Computed values

Hf₂MoZn₂ (No. 65), W(Mo) center, substituted fraction x = 1/7; HSE06; substitution energy E_sub 0.41 eV